{"formula": "Nb2N", "sg": "P-31m", "case": "F interstitial, in 1 bar HF + 1 bar H2, provided no compound precipitates", "xc": "PBEsol on rescaled r2SCAN geometries", "remark": "not checked against measurements", "base-10 logarithm of the solid solubility of fluorine at 100 °C in atoms per matrix atom": -37.0, "base-10 logarithm of the solid solubility of fluorine at 400 °C in atoms per matrix atom": -22.7, "base-10 logarithm of the solid solubility of fluorine at 800 °C in atoms per matrix atom": -16.0}
{"formula": "fragmentation of adsorbed CH3N(CH)CH2CH2N(CH3)CH3 into CH3N(CH3)CH2CH2NCH3 and CH adspecies on Al-terminated Ni2Al3(10-11)", "xc": "rev-vdW-DF2", "TS C···N distance (bond cleavage) [Å]": 1.97, "imaginary frequency of the transition state (magnitude, rigid slab) [cm⁻¹]": 473, "transition-state net Bader charge of the adsorbate [e]": -2.19, "ZPE correction to Ea,fwd [eV]": -0.09}
{"formula": "α-cristobalite SiO2(101) at a hydroxyl coverage of 4.9 nm⁻² (one OH per silanol Si)", "case": "reaction O-AlEt2* + OH → O-AlEt(CH2CH2)* + H2O (hydrogen abstraction by a radical; following O-H* + AlEt3 → O-AlEt2* + C2H6; the grafted Al is bonded to one O and one OH of the surface), in-plane supercell area of 1.63 nm²", "xc": "r2SCAN+rVV10", "ZPE contribution to ΔE_rxn (separated products relative to separated reactants) [eV]": -0.05}
{"formula": "amorphous InGaZnO_x (In/Ga/Zn molar ratio 10/1/1)", "case": "O atom (bonded to 4 In at 2.08 to 2.39 Å), pristine, quenched model 5", "xc": "HSE06 on r2SCAN geometries", "remark": "such values missed their lab check; a learned potential made the glass; the sign means little, as η is near 1", "NQCC C_Q for ¹⁷O [MHz]": -2.41}
{"formula": "gas-phase dissociative electron attachment e⁻ + LaCl3(PMe3) → LaCl3⁻ + PMe3", "xc": "r2SCAN-D4//ωB97X-D3(BJ)", "remark": "not checked against measurements", "thermochemical reaction threshold ΔE(0 K) [eV]": -0.24}
{"formula": "monoclinic ZrO2", "case": "Nb substitutional on Zr, q = 0, S = 1/2, approximately C1 symmetry", "xc": "DD-PBE0 on HSE06 geometries", "N↑ − N↓ summed over all Nb atoms [electrons]": 0.76, "N↑ − N↓ summed over all O atoms [electrons]": 0.19, "N↑ − N↓ summed over all Zr atoms [electrons]": 0.05}
{"formula": "fluorinated monoclinic HfO2(-111), with 18.3 F per nm²", "case": "recoil ejection of HfF from the surface, kick along the outward normal to the group HfF as a whole, which has 4 Hf-O and 4 Hf-F bonds to the surface and whose Hf lies 2.02 Å below the highest atom, 1.31 nm² cell at 0 K, one trajectory after a recoil of 12.42 eV", "xc": "r2SCAN molecular dynamics", "remark": "may be off, as the trajectory didn't conserve energy well", "ΔPE at 139.06 fs [eV]": 6.98, "ΔPE at 168.37 fs [eV]": 7.30, "ΔPE at 198.37 fs [eV]": 7.32, "ΔPE at 225.37 fs [eV]": 7.51, "ΔPE at 258.37 fs [eV]": 7.20, "ΔPE at 292.86 fs [eV]": 7.70}
{"formula": "isolated Ga atom on defective free-standing ML 1H-MoTe2 (one V_Te, upper Te sublayer)", "case": "at the saddle point for penetration through the sheet", "xc": "r2SCAN+rVV10", "h above the central plane of the sheet [Å]": -2.36, "net Bader charge of Ga [e]": 0.37, "Hirshfeld magnetic moment of Ga [μ_B]": 0.07, "total spin magnetic moment [μ_B]": 1, "shortest Ga-Te distance [Å]": 2.48, "shortest Ga-Mo distance [Å]": 2.65}
{"formula": "single S adatom on the Mo(211) surface", "xc": "transition-state theory on RPBE", "remark": "the same calculation in r2SCAN+rVV10 missed its lab check on barriers; the prefactor is assumed, and may be tenfold off", "surface-diffusion hop rate per path, second-lowest-barrier direction, 25 °C [s⁻¹]": 5.3e+06, "surface-diffusion hop rate per path, second-lowest-barrier direction, 100 °C [s⁻¹]": 1.1e+08, "surface-diffusion hop rate per path, second-lowest-barrier direction, 250 °C [s⁻¹]": 3.8e+09, "surface-diffusion hop rate per path, second-lowest-barrier direction, 400 °C [s⁻¹]": 2.9e+10}
{"formula": "amorphous In-Zn-O with In:Zn = 1:5", "case": "O atom (bonded to 1 In and 3 Zn; 3.52 Å from the defect) at an O vacancy holding one H (charge -1; as H on metal; the missing O was bonded to 1 In and 3 Zn; nearest metals Zn at 1.9 Å, Zn at 2.0 Å, Zn at 2.1 Å, In at 2.6 Å and Zn at 3.1 Å)", "xc": "HSE06 on r2SCAN geometries", "remark": "such values missed their lab check; a learned potential made the glass; metals trap two of the electrons, and in HSE06 such forms are almost never as stable as charge +1", "NQCC C_Q for ¹⁷O [MHz]": -3.42}
{"formula": "bare β-phase Ga2O3 (010) surface", "case": "reaction NH3 → NH2* + H* (dissociative adsorption), A = 1.37 nm² per surface cell", "xc": "r2SCAN+rVV10", "remark": "not checked against measurements", "ΔE_ads before reaction (negative if bound) [eV]": -2.01, "energy of reaction, from isolated reactants to product [eV]": -2.55, "reaction energy ΔE, separated reactants → product, at the most favorable site found [eV]": -2.86}
{"formula": "reaction Rh(acac)(cod)(g) + 19 H2O(g) → Rh(s) + 8 CO2(g) + 5 CO(g) + 57/2 H2(g)", "case": "acac: acetylacetonate, cod: 1,5-cyclooctadiene", "xc": "rev-vdW-DF2", "remark": "this method missed its lab check, putting depositions too far uphill", "reaction energy (electronic) [eV]": 16.08, "reaction free energy at 200 °C with each gas at 1 bar [eV]": -1.74, "reaction free energy at 300 °C with each gas at 1 bar [eV]": -4.32, "reaction free energy at 400 °C with each gas at 1 bar [eV]": -6.96}
{"formula": "3C-SiC", "case": "Cu substitutional on Si, 3C polytype, charge 0, spin 3/2, about Td symmetry, nucleus: Cu with 4 C at 2.01 Å, part of the defect and with the most spin", "xc": "r2SCAN on HSE06 geometries", "remark": "transition-metal guests' couplings missed their lab check; much of the isotropic part may be the PAW potential's error; the orbital term is left out, and may be large", "⁶³Cu isotropic hyperfine constant [MHz]": -135}
{"formula": "bare Ru(0001) surface", "case": "band of the C-H stretch of CH3 bonded to N (the 7th highest in wavenumber of 7 such; one mode per cell) at the reacting site after the step Ta(NMe2)5 → Ta(NMe2)4* + NMe2*, in-plane cell area of 1.0 nm²", "xc": "rev-vdW-DF2", "remark": "the product may have lower forms", "bond length averaged over the stretching bonds [Å]": 1.129}
{"formula": "bulkward diffusion of H at Ni(111) (ferromagnetic)", "case": "10.5 H/nm² (5/cell), weakest-bound adatom, surface → subsurface (≤ 2.15 Å deep), most stable site of each, rest on the surface", "xc": "rev-vdW-DF2", "remark": "not checked against measurements", "ZPE-uncorrected overall barrier [eV]": 0.82, "ΔE_ZPE (transition state minus initial state) [eV]": 0.02, "attempt frequency at 300 °C [s⁻¹]": 9.5e+12}
{"formula": "P42/nmc-phase Hf0.5Zr0.5O2 with 3.12% Ga and 3.12% Sc cation substitution, compensated by vacancies on 1.56% of the O sites", "case": "fully relaxed, single Hf15Zr15GaScO63 SQS", "xc": "r2SCAN+rVV10", "remark": "the tetragonal cell is distorted, and is tetragonal only on average", "average bond length lav of Ga [Å]": 1.875}